First-principles data

* the reaction SiH2Cl2* → SiH2Cl* + Cl* on Si-terminated NbSi2(10-12) precovered with 7.8 CH3O per nm², 1.53 nm² cell: r2SCAN+rVV10//rev-vdW-DF2 (remark: not checked against measurements; the surface itself rearranges; an adsorbed state may be short-lived; it may split as it lands; the layer rearranges into a higher form than its reference, and a lower one may exist) reaction energy (each species adsorbed separately) 0.34 eV
* orthorhombic titanium monosilicide (TiSi) (space group Pnma), zirconium diffusing by the vacancy mechanism, substituting for Ti, with an Ti vacancy partner, cell setting b < c < a, rich conditions bounded by the elemental phases or by spontaneous vacancy formation, other compounds neglected: PBEsol on r2SCAN geometries (remark: the same calculation in r2SCAN missed its lab check; diffusion in real samples may be far faster) activation energy of diffusion with equilibrium vacancies (Ti-rich) 6.92 eV, activation energy of diffusion with equilibrium vacancies (Si-rich) 5.21 eV
* O/TiN(100) at a coverage of 8.4 atoms/nm² on the initially bare surface, recoil ejection of Ti from the surface, θ = 0° kick along the outward normal to Ti, 19.31 eV, anchored by 1 Ti-N and 4 Ti-O bonds, 0.25 Å below the highest atom, 0.71 nm² cell, 0 K, single trajectory: r2SCAN molecular dynamics force pulling the Ti back (at 62.88 fs) 1.99 eV/Å, force pulling the Ti back (at 79.63 fs) 0.84 eV/Å, force pulling the Ti back (at 96.47 fs) 0.74 eV/Å, force pulling the Ti back (at 116.12 fs) 0.42 eV/Å
* reaction Sc(Me-amd)3* → Sc(Me-amd)2* + Me-amd* on Al/Sc-terminated Al3Sc(111) precovered with 3.4 C2H5 per nm², 2.03 nm² cell, Me-amd: N,N'-dimethylacetamidinate: harmonic transition-state theory on r2SCAN+rVV10//rev-vdW-DF2 (remark: the same calculation in rev-vdW-DF2 missed its lab check on clean surfaces' barriers; the saddle has no imaginary mode on a rigid slab; may be too fast, as any rise to the separated fragments isn't counted) log10 of the forward rate constant in s⁻¹ (200 °C) 5.7, log10 of the forward rate constant in s⁻¹ (300 °C) 6.7, log10 of the forward rate constant in s⁻¹ (400 °C) 7.3, log10 of the reaction probability per collision from the gas (300 °C, if the layer doesn't block it) -4.8
* V_O + S near the interface of amorphous Al2O3 on beta-Ga2O3(-201), 1.1 angstroms inside the Al2O3 (amorphous) from interface 1: r2SCAN meta-GGA (remark: one site in one model; a lower structure may be missing; not checked against measurements) binding energy (positive if bound) relative to a free S atom (Fermi level at mid-gap of β-Ga2O3) 2.98 eV
* 4H-silicon carbide (space group P6_3mc), phosphorus-vacancy pair (PC–VC), both defect sites at hexagonal (h) C positions, net magnetization 1 μB in charge state 0 and 0 μB in charge state -1: HISS + one-dimensional multiphonon theory with HSE06 coupling (remark: one charge is never the lowest (negative U); such values missed their lab check badly, and real capture can be far faster) direct multiphonon capture cross-section at 300 K (electron capture at charge 0) 9.2e-16 cm²
* m-zirconium oxide, substitutional nitrogen on the oxygen site (NO), on O bonded to 3 Zr at 2.09 Å on average, magnetization 1 μB per cell at charge +2 and 0 μB per cell at charge +1, not the lowest-energy form at charge +2: DD-r2SCAN (remark: one charge is never the lowest (negative U)) mass-weighted displacement ΔQ between the charge states (+2/+1) 2.13 amu^½ Å, largest displacement of an atom between the charge states (+2/+1) 0.17 Å
* otherwise H-covered Ge(001)-2×1, reaction PH2* + H* → PH* + H2(g) (elimination from an adsorbed fragment; the group's H leaves with the other site's H) at the two atoms of one dimer (Ge-PH2 and Ge-H), 2.56 nm² cell: transition-state theory on RPBE//r2SCAN+rVV10 (remark: not checked against measurements) log10 of the rate constant of crossing the barrier in s⁻¹ (300 °C) -1.4, log10 of the rate constant of crossing the barrier in s⁻¹ (400 °C) 0.9, log10 of the rate constant of crossing the barrier in s⁻¹ (500 °C) 2.6
* gas-phase dissociative electron attachment e⁻ + SeMe(NiPr2) → Se(NiPr2)⁻ + CH3: PBE0-D3(BJ)//ωB97X-D3(BJ) (remark: not checked against measurements) thermochemical threshold energy at 0 K 0.86 eV
* gaseous 4-FC6H4NH2, name: 4-fluoroaniline: binary-encounter-Bethe (BEB) theory on G0W0 levels//ωB97X-D3(BJ) (remark: not checked against measurements) electron energy at the peak of the ionization cross section 79 eV
* borophosphosilicate glass with three B and two P to 14 Si (modelled as Si28B6P4O75), reaction P-O + HBr → P-Br + H-O of one molecule with one P-O bond, at one 1.56 Å bond picked as typical, with the attacked P bonded to 4 O, and the leaving O to 1 P and 1 Si at an angle of 138° to the bond: r2SCAN+rVV10 (remark: the glass is a bond-switching model) zero-point correction to the energy of the molecule beside the bond before it reacts (relative to the free gas and the empty glass) 0.05 eV, zero-point correction to the reaction energy (from the free gas and the empty glass) 0.14 eV
* second intermediate in the aqueous cleavage of the Ti-O bond of Ti(OH)3-OSi(OH)3 (a cluster model of a silicate of Ti) by H3PO4, 3 further explicit waters, etchant at 1 mol/L, a path on which the metal first binds the new group; at this point: with the bond whole and a new group other than water on the metal: B3LYP-D4/C-PCM Ti-O distance (bond to the leaving group) 1.814 Å
* bare Al(111), adsorbed product of the step SiHMe3 → SiMe3* + H*, coverage 0.91 per nm²: r2SCAN on r2SCAN+rVV10 geometries (remark: the product may have lower forms) work function with the adsorbate 3.96 eV
* bare C54-TiSi2(001), surface Ti atom (bonded to 8 Si, and to I and Ti of the adsorbate; level with the adsorbate-free surface's top heavy atom; one of 2 alike) beside intact adsorbed TiI4, coverage 0.64 per nm²: r2SCAN ΔSCF on r2SCAN+rVV10 geometries (remark: its lab check passed, but had no case like this; the thin slab distorts; the surface is metastable, as it has a lower form; partly dissociated, with a bond stretched by over 18%) core-level Ti 2p3/2 binding-energy shift (relative to the substrate's own line) 0.56 eV, initial-state part of the Ti 2p3/2 shift (relative to the substrate's own line) 0.84 eV, final-state (screening) part of the Ti 2p3/2 shift (relative to the substrate's own line) -0.28 eV
* amorphous In-Ga-Zn oxide (In:Ga:Zn = 1:3:2), O atom (bonded to 1 Ga and 2 Zn; 3.07 Å from the defect) at an O vacancy with one H 2.2 Å away (charge -1; as H on metal; the missing O was bonded to 3 Ga; the metals nearest to the vacant site are Ga at 1.6 Å, Ga at 1.6 Å, Ga at 2.5 Å, Ga at 3.2 Å and Ga at 3.3 Å): r2SCAN meta-GGA (remark: such values missed their lab check; a learned potential made the glass; metals trap two of the electrons, and in HSE06 such forms are almost never as stable as charge +1) quadrupole coupling C_Q of ¹⁷O 4.44 MHz, field-gradient asymmetry η 0.43
* solid Mn(C5H4I)(CO)3 (C5H4I has SMILES Ic1cc[cH-]c1), molecules packed in space group P212121, Z(primitive) = 4: rev-vdW-DF2 density 2.367 g/cm³, shortest lattice constant 7.278 Å, middle lattice constant 10.670 Å, longest lattice constant 11.920 Å, lowest optical phonon wavenumber at Γ 28 cm-1
* vapor-phase conversion of Ga(C2H5)2F and Zn(C2H5)2 into Ga(C2H5)3 and Zn(C2H5)F by exchange of ligands: PBE0-D3(BJ)//ωB97X-D3(BJ) (remark: not checked against measurements) reaction enthalpy at 298 K 13.3 kJ/mol
* gaseous Fe(C8H12ISi)2 (C8H12ISi has SMILES C[Si](C)(C)[c-]1ccc(I)c1), from the crystal with space group P21/c, Z = 4 per primitive cell: rev-vdW-DF2 dipole moment 2.63 D, mean Fe-C bond length 2.035 Å
* bare Ru(0001), band of the C-O stretch of O bonded to C and Ru (the lower in wavenumber of 2 such; one mode per cell) at the reacting site before the step W(CO)5* → W(CO)4* + CO* (earlier: W(CO)6 dissociates at its bond to CO), 1.0 nm² cell: DFT (PBEsol) mean length of the stretching bonds 1.241 Å
* NO_ad on the molybdenum (110) facet already bearing Cp ligands at a surface density of 2.3 nm⁻², 1.75 nm² surface supercell: rev-vdW-DF2 (remark: this method missed its lab check on clean surfaces) adsorption energy (negative if bound) -3.96 eV
* SiH3(NiPr2) at the clean hexagonal La2O3(0001) surface, 0.83 intact molecules per nm²: RPBE-D3//r2SCAN+rVV10 (remark: not checked against measurements) adsorption energy (negative if bound) -0.73 eV
* orthorhombic ordered Mg0.5Zn0.5O (space group Pmc2_1), substitutional manganese on the magnesium site (MnMg), ordered alloy: DD-RSH-CAM (remark: this method missed its lab check) lowest stable charge 0.00 e
* cubic tungsten (W) (space group Pm-3n), Si_i migration: PBEsol on r2SCAN geometries (remark: not checked against measurements; activation energies built on it missed their lab check) migration barrier (in all three dimensions) 0.25 eV
* supported Sn_2 cluster on NH2- and NH-covered β-Si3N4(10-10) (4.5 and 4.5 per nm², respectively), non-reacted adsorption configuration: HSE06+D3(BJ)//r2SCAN+rVV10 (remark: the same calculation in r2SCAN+rVV10 missed its lab check; may include a change of the surface itself) energy of the heaped or upright form less the flat-lying form 0.77 eV